Compound; Space group; experimental value; Method; Result
SrP2N4; P2_1, No. 4; -; DFT (r2SCAN); "crystal density 3.98 g/cm³; formation energy ΔEcp relative to the most competing phases 34 meV per atom; E_coh per atom 4.98 eV atom⁻¹"
L10 TiRh; -; TiRh (phase not stated): density 8.31 g/cm³; r²SCAN+rVV10; "crystal density 8.58 g/cm³; formation energy ΔEcp relative to the most competing phases 21 meV per atom; E_coh per atom 6.15 eV atom⁻¹; total DOS at the Fermi energy 1.21 per eV per atom"